DFT results

Task: estimate the HSE06 result for cobalt substituting for nickel (Co_Ni) (15-fold site) in Ni5B3 (Fmmm) (substituted fraction x = 1/20).
Answer: mean density of states in a window of roughly ±0.4 eV centred on EF 0.316 states/eV per atom